Task: estimate the MACE-MPA-0 (machine-learned potential) result for rhombohedral Sc6Zn7 [R-3m, no. 166].
Answer: formation enthalpy -0.3 eV/atom